ZrB12 [Fm-3m], +2% biaxial strain in the (001) plane | OFR2 | D(E) averaged from about 0.4 eV below to about 0.4 eV above EF 0.104 states/eV per atom | E_strained − E_unstrained 9.356 meV atom⁻¹ | half-trace of the in-plane stress tensor (compression negative) 9.572 GPa
Ga₈P₇Sb [I-42m], biaxially strained by +1.6% in the (001) plane | PBEsol | V/N 21.4 Å3/atom
BaFeLaMg₂ [P4/mmm], biaxially strained by +2% in the (001) plane, cell otherwise fixed | r²SCAN | D(E) averaged from about 0.2 eV below to about 0.2 eV above EF 0.858 states/eV per atom | E_strained − E_unstrained 4.541 meV atom⁻¹ | half-trace of the in-plane stress tensor (compression negative) 1.317 GPa
Ti5Te8 [C2/m] | r²SCAN | D(E) averaged from about 0.4 eV below to about 0.4 eV above EF 0.762 states/eV per atom
Ir₂Ni₆PdPt₃ [Pmm2] | GAM | D(E) averaged from about 0.4 eV below to about 0.4 eV above EF 1.355 states/eV per atom | DOS spin polarization near EF -49.79 % | highest spin moment of any atom 0.826 μ_B
MoNb₂S₁₆V₄W [Amm2] | rVV10 | ΔEf -1.01 eV atom⁻¹
AlCo₄U [F-43m] | HSE06 | V/N 12.6 Å3/atom
AlInZnZr [Pmmm] | PBEsol | V/N 18.0 Å3/atom
CO₂ [Pa-3] | optB88-vdW | electron band mass 1.83 m_0
B₃GaNP₃ [Pm] | HSE06 | calculated band gap Eg 0.00 eV
Mn₄Ni₅ [I4/mmm] | MEAM (force field) (remark: not the ground state) | V/N 11.6 Å3/atom
AgCu₂Ni [P2/m], biaxially strained by -1% in the (100) plane | HSE12s | calculated band gap Eg 0.00 eV
CuO [P63mc] | PBEsol | D(E) averaged from about 0.2 eV below to about 0.2 eV above EF 1.181 states/eV per atom
Li2CdSiS2Se2 [Cc], +1.5% biaxial strain in the (001) plane | PBEsol | calculated Eg^dir 1.802 eV
Ga₃InP₂Sb₂ [Cmm2], under uniaxial strain of +1.5% in the [100] direction | HSE06 | calculated Eg^dir 0.572 eV
Al₂Ni [Fm-3m] | PET-OMat-S (machine-learned potential) | longitudinal acoustic velocity (polycrystalline average) 6.173 km s⁻¹ | aggregate shear-wave velocity VS 3.015 km s⁻¹ | ΘD (elastic) 406.7 K